Relaxed structures from a DFT study of interstitial B at the Lomer edge dislocation in C (Fd-3m)

They can include metastable forms and reference structures, such as a clean host or a free molecule. Learned potentials proposed many of the starting structures, and made any amorphous part.

The defect in the dipole's cell (BC560, charge +1), relaxed in r2SCAN:
561
Lattice="12.608 -12.6352 -1.2587 12.6073 12.6352 1.2585 0 0 10.0687" pbc="T T T"
C 12.616 -11.27 0.004
C 13.985 -10.378 0.002
C 11.477 -10.333 0.004
C 12.906 -7.666 -0.001
C 15.443 -7.686 0
C 7.973 -7.574 -0.003
C 10.432 -7.635 -0.001
C 11.682 -6.761 -0.002
C 14.185 -6.77 -0.002
C 16.748 -6.779 0.001
C 9.22 -6.745 -0.002
C 5.483 -4.233 -0.001
C 7.96 -4.234 -0.002
C 10.39 -4.135 -0.002
C 12.851 -4.071 -0.004
C 15.395 -4.031 -0.007
C 18.023 -3.96 -0.017
C 20.716 -4.014 0.042
C 6.722 -3.434 -0.001
C 4.315 -3.305 0
C 9.129 -3.306 -0.002
C 11.545 -3.19 -0.003
C 14.04 -3.144 -0.006
C 16.617 -3.065 -0.015
C 22.083 -3.096 0.024
C 5.923 -0.848 0
C 7.519 -0.848 -0.001
C 0.998 -0.47 0.004
C 3.503 -0.544 0.001
C 9.938 -0.544 -0.002
C 12.442 -0.468 -0.004
C 14.958 -0.413 -0.007
C 23.697 -0.418 0.01
C 17.523 -0.278 -0.014
C 21.139 -0.287 0.033
C 19.478 -3.036 0.09
C 16.558 -2.176 1.247
C 17.725 -1.172 1.234
C 18.238 1.667 1.248
C 19.328 2.615 1.25
C 12.477 -12.158 1.263
C 14.067 -9.483 1.26
C 11.562 -9.442 1.26
C 12.867 -8.562 1.259
C 15.413 -8.598 1.259
C 10.398 -8.505 1.258
C 6.722 -5.904 1.256
C 9.219 -5.898 1.257
C 11.68 -5.878 1.256
C 14.184 -5.861 1.255
C 16.75 -5.845 1.254
C 19.339 -5.844 1.263
C 5.471 -5.069 1.257
C 7.973 -5.069 1.257
C 10.429 -5.005 1.256
C 12.899 -4.968 1.255
C 15.438 -4.941 1.253
C 18.041 -4.89 1.255
C 6.721 -2.626 1.258
C 4.38 -2.439 1.259
C 9.063 -2.439 1.257
C 11.455 -2.297 1.255
C 13.958 -2.25 1.253
C 22.123 -2.185 1.279
C 19.399 -2.073 1.291
C 5.637 -1.675 1.258
C 7.805 -1.675 1.258
C 3.322 -1.432 1.26
C 10.121 -1.432 1.256
C 12.588 -1.356 1.254
C 15.111 -1.3 1.25
C 23.55 -1.306 1.27
C 20.942 -1.181 1.284
C 5.171 1.192 1.259
C 8.271 1.192 1.258
C 2.539 1.313 1.26
C 10.901 1.314 1.257
C 13.431 1.368 1.254
C 15.901 1.444 1.251
C 22.753 1.44 1.267
C 20.416 1.665 1.255
C 6.721 2.078 1.26
C 3.978 2.188 1.26
C 9.463 2.188 1.259
C 12.063 2.258 1.257
C 14.57 2.306 1.254
C 16.977 2.437 1.25
C 21.678 2.433 1.257
C 5.426 4.91 1.26
C 8.019 4.908 1.262
C 10.61 4.946 1.263
C 13.144 4.97 1.259
C 15.616 5.003 1.256
C 18.076 5.063 1.255
C 9.309 5.85 1.268
C 6.725 5.853 1.262
C 11.868 5.863 1.262
C 14.368 5.876 1.258
C 16.83 5.892 1.256
C 19.329 5.896 1.256
C 15.661 8.501 1.259
C 10.68 8.594 1.274
C 13.206 8.563 1.264
C 14.508 9.444 1.261
C 12.02 9.486 1.267
C 12.613 -11.271 2.52
C 13.984 -10.378 2.518
C 11.474 -10.335 2.519
C 12.906 -7.666 2.516
C 15.445 -7.684 2.515
C 7.973 -7.574 2.515
C 10.432 -7.636 2.516
C 11.682 -6.761 2.515
C 14.186 -6.769 2.514
C 16.753 -6.774 2.516
C 9.22 -6.745 2.515
C 5.483 -4.233 2.516
C 7.96 -4.234 2.515
C 10.392 -4.134 2.514
C 12.856 -4.071 2.512
C 15.403 -4.03 2.51
C 18.018 -3.959 2.513
C 20.663 -3.973 2.537
C 6.721 -3.434 2.516
C 4.313 -3.305 2.517
C 9.13 -3.306 2.515
C 11.549 -3.19 2.513
C 14.051 -3.146 2.51
C 16.638 -3.082 2.507
C 22.035 -3.09 2.534
C 19.347 -2.995 2.534
C 5.923 -0.848 2.517
C 7.519 -0.848 2.516
C 0.992 -0.47 2.521
C 3.501 -0.544 2.519
C 9.94 -0.544 2.515
C 12.449 -0.469 2.513
C 14.978 -0.417 2.508
C 23.679 -0.42 2.526
C 17.586 -0.305 2.499
C 21.079 -0.305 2.531
C 5.002 0.314 2.518
C 8.439 0.313 2.517
C 2.399 0.428 2.519
C 11.042 0.429 2.515
C 13.571 0.48 2.511
C 16.08 0.556 2.505
C 22.574 0.551 2.525
C 18.523 0.842 2.507
C 20.133 0.84 2.515
C 6.721 3.003 2.519
C 4.043 3.094 2.518
C 9.399 3.092 2.519
C 11.982 3.153 2.517
C 14.485 3.197 2.512
C 16.914 3.304 2.51
C 21.741 3.3 2.516
C 19.328 3.427 2.511
C 5.41 3.977 2.519
C 8.034 3.975 2.52
C 10.639 4.035 2.52
C 13.182 4.074 2.516
C 15.65 4.133 2.513
C 18.088 4.227 2.512
C 20.569 4.226 2.513
C 16.832 6.739 2.516
C 9.319 6.772 2.534
C 11.874 6.769 2.524
C 14.372 6.758 2.518
C 15.622 7.631 2.517
C 8.05 7.712 2.545
C 10.628 7.684 2.53
C 13.156 7.666 2.522
C 14.596 10.338 2.52
C 12.098 10.383 2.526
C 13.463 11.277 2.522
C 12.475 -12.158 3.778
C 14.067 -9.483 3.776
C 11.561 -9.443 3.776
C 12.866 -8.563 3.775
C 15.412 -8.598 3.775
C 10.397 -8.506 3.776
C 6.721 -5.904 3.774
C 9.219 -5.898 3.773
C 11.68 -5.878 3.773
C 14.183 -5.862 3.771
C 16.748 -5.846 3.773
C 19.331 -5.837 3.782
C 5.47 -5.069 3.774
C 7.973 -5.069 3.774
C 10.429 -5.005 3.773
C 12.9 -4.968 3.771
C 15.437 -4.942 3.769
C 18.032 -4.894 3.775
C 6.721 -2.625 3.775
C 4.379 -2.439 3.776
C 9.063 -2.439 3.773
C 11.457 -2.297 3.771
C 13.963 -2.251 3.767
C 16.564 -2.178 3.762
C 22.095 -2.182 3.787
C 19.334 -2.063 3.775
C 5.637 -1.675 3.775
C 7.805 -1.675 3.775
C 3.319 -1.433 3.777
C 10.122 -1.433 3.773
C 12.591 -1.357 3.77
C 15.119 -1.303 3.764
C 23.536 -1.307 3.783
C 17.746 -1.177 3.755
C 20.907 -1.183 3.785
C 5.17 1.192 3.776
C 8.271 1.192 3.776
C 2.538 1.313 3.777
C 10.902 1.314 3.774
C 13.433 1.367 3.769
C 15.904 1.444 3.762
C 22.747 1.437 3.779
C 18.238 1.675 3.766
C 20.414 1.67 3.774
C 6.721 2.078 3.777
C 3.978 2.189 3.777
C 9.463 2.188 3.776
C 12.064 2.258 3.773
C 14.571 2.306 3.767
C 16.977 2.439 3.767
C 21.676 2.434 3.775
C 19.327 2.62 3.77
C 5.427 4.912 3.777
C 8.018 4.909 3.781
C 10.609 4.946 3.782
C 13.144 4.97 3.776
C 15.616 5.003 3.772
C 18.077 5.063 3.772
C 6.723 5.854 3.781
C 9.307 5.851 3.787
C 11.867 5.863 3.78
C 14.368 5.876 3.775
C 16.83 5.892 3.773
C 19.329 5.896 3.773
C 15.658 8.501 3.776
C 10.658 8.6 3.788
C 13.197 8.564 3.78
C 14.502 9.445 3.778
C 12.004 9.487 3.783
C 12.614 -11.271 5.036
C 13.984 -10.378 5.035
C 11.474 -10.335 5.036
C 12.905 -7.667 5.032
C 15.442 -7.686 5.032
C 7.973 -7.574 5.032
C 10.432 -7.636 5.033
C 11.681 -6.761 5.031
C 14.184 -6.771 5.03
C 16.746 -6.779 5.031
C 9.22 -6.745 5.032
C 5.482 -4.233 5.033
C 7.96 -4.234 5.032
C 10.391 -4.135 5.031
C 12.853 -4.071 5.028
C 15.396 -4.031 5.025
C 18.004 -3.957 5.033
C 6.721 -3.434 5.033
C 4.312 -3.305 5.034
C 9.129 -3.306 5.032
C 11.547 -3.191 5.029
C 14.047 -3.146 5.025
C 16.628 -3.082 5.022
C 22.023 -3.085 5.046
C 19.32 -2.974 5.032
C 5.922 -0.848 5.034
C 7.519 -0.848 5.033
C 0.991 -0.47 5.037
C 3.5 -0.544 5.035
C 9.94 -0.544 5.032
C 12.447 -0.469 5.028
C 14.973 -0.415 5.02
C 23.675 -0.421 5.039
C 17.559 -0.286 5.001
C 21.075 -0.301 5.037
C 5.002 0.314 5.035
C 8.439 0.314 5.033
C 2.398 0.428 5.036
C 11.041 0.429 5.031
C 13.569 0.48 5.026
C 22.569 0.55 5.036
C 16.074 0.562 5.012
C 18.515 0.849 5.023
C 20.128 0.841 5.032
C 6.721 3.004 5.036
C 4.043 3.094 5.035
C 9.399 3.093 5.036
C 11.981 3.153 5.033
C 14.483 3.199 5.027
C 16.912 3.307 5.026
C 21.74 3.299 5.034
C 19.328 3.427 5.031
C 5.41 3.978 5.036
C 8.032 3.977 5.038
C 10.638 4.036 5.037
C 13.181 4.075 5.032
C 15.649 4.135 5.029
C 18.087 4.228 5.03
C 20.569 4.226 5.032
C 16.831 6.739 5.032
C 9.306 6.785 5.046
C 11.868 6.772 5.039
C 14.37 6.759 5.035
C 15.62 7.631 5.034
C 10.616 7.689 5.044
C 13.151 7.668 5.038
C 14.592 10.338 5.037
C 12.087 10.383 5.04
C 13.457 11.277 5.038
C 20.647 -3.956 5.052
C 8.023 7.737 5.051
C 19.309 -1.97 6.246
C 17.703 -1.14 6.245
C 12.479 -12.158 6.295
C 14.066 -9.483 6.293
C 11.561 -9.444 6.293
C 12.867 -8.563 6.292
C 15.412 -8.598 6.292
C 10.398 -8.506 6.292
C 6.721 -5.904 6.291
C 9.218 -5.898 6.29
C 11.678 -5.878 6.289
C 14.177 -5.864 6.287
C 16.737 -5.854 6.287
C 19.326 -5.834 6.303
C 5.47 -5.069 6.291
C 7.972 -5.069 6.291
C 10.428 -5.005 6.289
C 12.895 -4.969 6.287
C 15.425 -4.947 6.284
C 18.01 -4.902 6.291
C 6.72 -2.626 6.292
C 4.379 -2.439 6.293
C 9.061 -2.439 6.29
C 11.453 -2.297 6.288
C 13.951 -2.25 6.282
C 16.541 -2.175 6.27
C 22.097 -2.182 6.3
C 5.636 -1.675 6.292
C 7.804 -1.675 6.291
C 3.32 -1.432 6.293
C 10.119 -1.432 6.29
C 12.585 -1.356 6.285
C 15.105 -1.299 6.277
C 23.539 -1.305 6.297
C 20.909 -1.172 6.292
C 5.17 1.192 6.293
C 8.27 1.192 6.293
C 2.539 1.313 6.294
C 10.9 1.314 6.29
C 13.428 1.369 6.285
C 22.747 1.435 6.295
C 15.89 1.457 6.271
C 18.233 1.679 6.283
C 20.41 1.661 6.294
C 6.72 2.078 6.294
C 3.978 2.189 6.293
C 9.463 2.188 6.293
C 12.062 2.259 6.29
C 14.566 2.31 6.281
C 16.971 2.444 6.283
C 21.674 2.43 6.295
C 19.327 2.618 6.291
C 5.425 4.912 6.295
C 8.016 4.912 6.298
C 10.607 4.949 6.297
C 13.143 4.97 6.292
C 15.615 5.004 6.289
C 18.076 5.063 6.289
C 6.721 5.859 6.299
C 9.302 5.858 6.301
C 11.865 5.865 6.296
C 14.367 5.877 6.292
C 16.829 5.892 6.29
C 19.328 5.896 6.29
C 15.657 8.502 6.293
C 10.651 8.603 6.301
C 13.194 8.565 6.296
C 14.501 9.445 6.294
C 11.999 9.488 6.298
C 12.905 -7.667 7.55
C 7.973 -7.574 7.549
C 10.432 -7.636 7.55
C 11.681 -6.761 7.549
C 14.184 -6.77 7.548
C 9.22 -6.745 7.549
C 7.959 -4.234 7.549
C 10.388 -4.135 7.548
C 12.843 -4.072 7.545
C 15.368 -4.035 7.538
C 6.721 -3.434 7.55
C 9.127 -3.306 7.549
C 11.541 -3.191 7.547
C 14.028 -3.147 7.542
C 16.577 -3.091 7.534
B 19.266 -2.987 7.505
C 9.937 -0.544 7.549
C 12.439 -0.467 7.545
C 14.949 -0.408 7.534
C 17.462 -0.226 7.479
C 11.039 0.429 7.548
C 13.562 0.481 7.542
C 16.05 0.577 7.52
C 18.491 0.852 7.543
C 11.981 3.153 7.55
C 14.483 3.198 7.546
C 16.911 3.307 7.545
C 19.327 3.427 7.548
C 13.181 4.075 7.55
C 15.648 4.135 7.547
C 18.087 4.228 7.548
C 20.569 4.226 7.549
C 16.831 6.739 7.549
C 12.616 -11.271 7.554
C 13.985 -10.378 7.552
C 11.476 -10.335 7.553
C 15.442 -7.686 7.551
C 16.747 -6.778 7.551
C 5.483 -4.233 7.55
C 17.934 -3.993 7.554
C 20.698 -3.97 7.591
C 4.314 -3.305 7.551
C 22.063 -3.086 7.565
C 5.923 -0.848 7.551
C 7.518 -0.848 7.55
C 0.996 -0.47 7.554
C 3.502 -0.544 7.552
C 23.69 -0.421 7.555
C 21.104 -0.307 7.558
C 5.002 0.314 7.552
C 8.438 0.313 7.551
C 2.4 0.428 7.553
C 22.579 0.548 7.555
C 20.129 0.824 7.561
C 6.721 3.004 7.553
C 4.043 3.094 7.552
C 9.398 3.093 7.553
C 21.74 3.298 7.551
C 5.409 3.978 7.553
C 8.033 3.977 7.554
C 10.637 4.037 7.553
C 9.307 6.787 7.561
C 11.87 6.772 7.554
C 14.37 6.759 7.551
C 15.621 7.631 7.551
C 8.025 7.746 7.57
C 10.619 7.69 7.558
C 13.153 7.667 7.553
C 14.593 10.338 7.553
C 12.09 10.383 7.555
C 13.459 11.278 7.554
C 18.712 -1.817 8.503
C 17.514 -1.111 8.742
C 12.482 -12.158 8.815
C 14.067 -9.483 8.811
C 11.562 -9.443 8.811
C 12.867 -8.562 8.81
C 15.412 -8.598 8.81
C 10.398 -8.506 8.809
C 6.721 -5.904 8.808
C 9.218 -5.898 8.808
C 11.678 -5.878 8.807
C 14.179 -5.863 8.807
C 16.741 -5.854 8.814
C 19.334 -5.841 8.814
C 5.47 -5.069 8.809
C 7.972 -5.069 8.808
C 10.428 -5.005 8.807
C 12.896 -4.967 8.806
C 15.429 -4.943 8.805
C 18.022 -4.902 8.808
C 6.721 -2.626 8.809
C 4.382 -2.439 8.81
C 9.06 -2.44 8.808
C 11.446 -2.297 8.806
C 13.925 -2.249 8.801
C 16.424 -2.17 8.781
C 22.224 -2.179 8.828
C 5.638 -1.675 8.81
C 7.804 -1.675 8.809
C 3.324 -1.433 8.811
C 10.117 -1.432 8.807
C 12.575 -1.357 8.804
C 15.065 -1.302 8.797
C 23.583 -1.311 8.819
C 5.17 1.192 8.811
C 8.27 1.192 8.81
C 2.539 1.313 8.811
C 10.9 1.314 8.808
C 13.429 1.369 8.804
C 22.75 1.437 8.814
C 15.895 1.451 8.798
C 18.233 1.676 8.802
C 20.412 1.663 8.809
C 6.72 2.078 8.811
C 3.978 2.188 8.811
C 9.463 2.188 8.81
C 12.062 2.259 8.808
C 14.567 2.307 8.804
C 16.972 2.442 8.803
C 21.676 2.431 8.809
C 19.326 2.617 8.806
C 5.425 4.911 8.812
C 8.018 4.911 8.814
C 10.608 4.948 8.813
C 13.143 4.97 8.809
C 15.615 5.003 8.807
C 18.076 5.063 8.807
C 6.722 5.856 8.815
C 9.305 5.855 8.816
C 11.866 5.865 8.812
C 14.367 5.877 8.809
C 16.829 5.892 8.808
C 19.328 5.896 8.808
C 15.66 8.501 8.81
C 10.671 8.6 8.816
C 13.202 8.563 8.812
C 14.506 9.445 8.811
C 12.015 9.487 8.814
C 21.095 -1.188 8.852
C 19.86 -2.046 9.041
C 18.51 0.836 10.049
C 5.002 0.313 10.069
C 8.439 0.313 10.068
C 2.401 0.428 10.071
C 11.04 0.429 10.066
C 13.565 0.481 10.064
C 16.063 0.563 10.061
C 22.589 0.555 10.083
C 20.143 0.829 10.061
C 6.721 3.003 10.07
C 4.043 3.093 10.07
C 9.399 3.092 10.07
C 11.982 3.153 10.068
C 14.484 3.197 10.065
C 16.912 3.305 10.063
C 21.741 3.299 10.067
C 19.328 3.427 10.064
C 5.409 3.977 10.07
C 8.034 3.976 10.071
C 10.638 4.036 10.07
C 13.181 4.075 10.067
C 15.649 4.134 10.065
C 18.087 4.227 10.065
C 20.569 4.225 10.066
C 16.831 6.739 10.067
C 9.317 6.776 10.08
C 11.874 6.771 10.073
C 14.372 6.758 10.069
C 15.622 7.631 10.068
C 8.046 7.724 10.087
C 10.627 7.687 10.077
C 13.156 7.667 10.071
C 14.602 10.338 10.071
C 12.122 10.384 10.075
C 13.471 11.276 10.072
